Simulation summary

hydroxylated m-ZrO₂(001) slab carrying 7.5 bridging OH groups per square nanometre, reaction O-AlMeCl* + H2O → O-AlCl(OH)* + CH4 (co-reactant's ligand exchange; following O-H* + AlMe2Cl → O-AlMeCl* + CH4; the grafted Al is bonded to two O and one OH of the surface), simulation cell of area 1.07 nm² by HSE06-D3(BJ)//r2SCAN+rVV10 -> energy of the slab's lowest unoccupied state relative to the vacuum level after reaction and removal of any gas-phase product -2.80 eV
a-SiO₂ at a surface coverage of 4.1 OH/nm², reaction O-H* + (O)2Ta(NMe2)3* → (O)3Ta(NMe2)2* + HNMe2 (later ligand exchange; following O-H* + Ta(NMe2)5 → O-Ta(NMe2)4* + HNMe2 and then O-H* + O-Ta(NMe2)4* → (O)2Ta(NMe2)3* + HNMe2; the grafted Ta is bonded to two O of the surface), simulation cell of area 1.45 nm² by HSE06-D3(BJ)//r2SCAN+rVV10 (remark: one patch of a glass that a learned potential made) -> energy of the slab's lowest unoccupied state relative to the vacuum level after reaction and removal of any gas-phase product -1.49 eV
Ge(110) with a monolayer of H (one on each outermost Ge atom), etch step (*Ge)(*GeH)GeF2 + HF(g) + HF(g) → (*Ge)GeF3 + *GeH2 + HF(g) (HF breaking the Ge-Ge chain bond, with a second HF as the proton's relay; once the site has reacted with 1 HF), in-plane cell area of 1.36 nm² by r2SCAN+rVV10 (remark: its k-points omit Γ, so the gap may be too wide) -> lowest unoccupied energy level of the slab relative to vacuum after the reaction step and removal of any gaseous product -3.71 eV
Si(100)-2×1 fully terminated by H–Si–Si–H dimers, reaction Si-H* + MgCp2 → Si-C5H5* + MgH(C5H5) (ligand's swap with surface hydrogen), simulation cell of area 1.18 nm² by HSE06-D3(BJ)//r2SCAN+rVV10 (remark: its k-points omit Γ, so the gap may be too wide) -> energy of the slab's lowest unoccupied state relative to the vacuum level after reaction and removal of any gas-phase product -3.30 eV
Si0.5Ge0.5(100)-(2×1), with one H on each dimer atom, etch step (*Ge)2(*SiH)Ge• + HCl(g) → (*Ge)2(*SiH)GeCl + H(g) (the dangling bond taking Cl from HCl), 1.22 nm² cell by HSE06-D3(BJ)//r2SCAN+rVV10 (remark: its k-points omit Γ, so the gap may be too wide; one random arrangement of the alloy) -> lowest unoccupied energy level of the slab relative to vacuum after the reaction step and removal of any gaseous product -3.54 eV
(10-10)-oriented β-Si₃N₄ covered by NH₂ and NH species at respective areal densities of 4.5 and 4.5 per nm², etch step (*N)SiF3 + HF(g) → *NH + SiF4(g) (HF breaking the last Si-N back bond; once the site has reacted with 2 HF; the site also has a dative bond to *NH2), in-plane cell area of 1.32 nm² by HSE06-D3(BJ)//r2SCAN+rVV10 -> lowest unoccupied energy level of the slab relative to vacuum after the reaction step and removal of any gaseous product -0.87 eV